With LAK on r²SCAN geometries, we obtain for an O atom (bonded to 1 In and 2 Ga at 1.81 to 2.06 Å) in amorphous InGaZnO4 (a-InGaZnO4) (non-defective cell, melt-quench realization 4) (remark: such values missed their lab check; a learned potential made the glass) a C_Q(¹⁷O) of 4.81 MHz.
Calculations on an O atom (bonded to 1 In, 1 Ga and 2 Zn; 3.32 Å from the defect) at an O vacancy (charge +2; the missing O was bonded to 1 In, 1 Ga and 1 Zn; nearest metals In at 2.4 Å, Zn at 2.4 Å, Ga at 3.2 Å, Ga at 3.3 Å and In at 3.4 Å) in amorphous multicomponent oxide with In, Ga and Zn cations in a mole ratio of 1:3:2 with HSE06 on r²SCAN geometries (remark: such values missed their lab check; a learned potential made the glass; includes a lasting rearrangement of the glass) yield a C_Q(¹⁷O) of -2.77 MHz.